{"compound": "La2NBi(100) slab", "space_group": "P4/nmm", "system": "9.5 Å thin film", "method": "BEEF-vdW", "electron affinity [eV]": 2.75}